DFT results

Compound, Space group, Case, Theory, Result
TaI₃Br, No. 12, -, r2SCAN+D3(BJ), cell volume per atom 34.7 Å³ per atom
V₂Ti₂O₇, No. 12, "Nb_Ti center, 1 in 6", LDA+U, total magnetic moment per cell 13 μ_B; largest local magnetic moment (spin contribution) 2.213 μ_B